Computed values

[AM05] ZrTiO4 (space group Cm) (remark: doubtful: it includes the strain energy of another functional's geometry): mixing enthalpy with respect to C2/m TiO2 and C2/m ZrO2 = 27.43 meV atom⁻¹